{"formula": "AgGaGeSiP4", "sg": "#82", "xc": "r²SCAN+rVV10", "net magnetic moment μ [μ_B/atom]": 0.00}
{"formula": "Zr2BS", "sg": "#166", "xc": "r²SCAN", "net magnetic moment μ [μ_B/atom]": 0.00}
{"formula": "RbBa3Ca12Nb16O48", "sg": "#6", "xc": "r²SCAN", "net magnetic moment μ [μ_B/atom]": 0.00}
{"formula": "TaV5Si2", "sg": "#115", "xc": "r²SCAN", "net magnetic moment μ [μ_B/atom]": 0.20}
{"formula": "Sc4AsSe3", "sg": "#164", "xc": "GGA-PBEsol", "net magnetic moment μ [μ_B/atom]": 0.00}
{"formula": "TlGaAl2As4", "sg": "#31", "xc": "r²SCAN+rVV10", "net magnetic moment μ [μ_B/atom]": 0.00}
{"formula": "zinc orthosilicate-III", "sg": "#62", "xc": "r²SCAN", "net magnetic moment μ [μ_B/atom]": 0.00}
{"formula": "zinc phosphorus triselenide", "sg": "#148", "xc": "r²SCAN+rVV10", "net magnetic moment μ [μ_B/atom]": 0.00}
{"formula": "Ge3SiS8", "sg": "#81", "xc": "optB86b-vdW", "net magnetic moment μ [μ_B/atom]": 0.00}
{"formula": "Na2ScInS4", "sg": "#166", "xc": "r²SCAN", "net magnetic moment μ [μ_B/atom]": 0.00}
{"formula": "CsIn2SbAs", "sg": "#62", "xc": "r²SCAN+rVV10", "net magnetic moment μ [μ_B/atom]": 0.00}
{"formula": "Mg4HgCd4S9", "sg": "P3m1", "xc": "r²SCAN", "net magnetic moment μ [μ_B/atom]": 0.00}
{"formula": "Bi2P3N7", "sg": "#113", "xc": "r²SCAN", "net magnetic moment μ [μ_B/atom]": 0.00}
{"formula": "Ti3N2", "sg": "P-3m1", "xc": "r²SCAN", "remark": "the magnetic order is undecided", "net magnetic moment μ [μ_B/atom]": 0.11}
{"formula": "Ti3O2N2", "sg": "#47", "xc": "r²SCAN", "net magnetic moment μ [μ_B/atom]": 0.00}
{"formula": "Ti2V4C5", "sg": "R-3m", "xc": "r²SCAN", "net magnetic moment μ [μ_B/atom]": 0.00}